{"formula": "β-Si3N4", "sg": "P63/m, no. 176", "case": "Si–Al complex (Si(N)–Al(Si)), on the N site with 3 Si neighbours at a mean 1.73 Å, net spin 0 μB at charge +2 and 1 μB at charge +1", "xc": "r²SCAN + one-dimensional multiphonon theory with HSE06 coupling", "remark": "it has rearranged away from the named sites; one charge is never the lowest (negative U); from an extrapolated curve; other routes probably dominate; such values missed their lab check badly, and real capture can be far faster", "direct multiphonon capture cross-section at 300 K (electron capture at charge +2) [cm²]": 5.6e-24}
{"formula": "rhombohedral AlLaO3", "case": "vanadium-on-Al substitution, net spin 0 μB at charge +2 and 1 μB at charge +1", "xc": "DD-r²SCAN + one-dimensional multiphonon theory with HSE06 coupling", "remark": "depends on where the coupling is taken; such values missed their lab check badly, and real capture can be far faster", "direct multiphonon capture cross-section at 300 K (hole capture at charge +1) [cm²]": 2.3e-21}